## RbAuF6 [#148]
r2SCAN+D3(BJ)-ATM results
mean atomic volume: 15.5 Å^3/atom

## In2GaP3 [#156], (0001) plane strained biaxially by -0.75%
vdW-DF2 results
mean atomic volume: 26.2 Å^3/atom